{"compound": "a-InGaZnO4 (cooling rate 3 K/ps)", "system": "O atom (bonded to 2 Ga and 1 Zn; 3.81 Å from the defect) at an O vacancy (charge 0; the missing O was bonded to 1 In, 1 Ga and 2 Zn; nearest metals Ga at 1.5 Å, Zn at 1.5 Å, In at 2.2 Å, Zn at 2.5 Å and Zn at 3.6 Å)", "method": "HSE06 on r²SCAN geometries", "remark": "such values missed their lab check; a learned potential made the glass", "C_Q(¹⁷O) [MHz]": 5.26}